Computed values

Calculations on BeGeN2 (Pmc21) with r2SCAN meta-GGA yield a mass density of 4.96 g/cm³, a decomposition energy ΔEd (compound minus competing phases) of -163 meV per atom and an atomisation energy per atom of 5.08 eV per atom.
Calculations on ThAc2SrO6 (P-3m1) with r2SCAN meta-GGA yield a mass density of 8.41 g/cm³, a decomposition energy ΔEd (compound minus competing phases) of 42 meV per atom and an atomisation energy per atom of 6.79 eV per atom.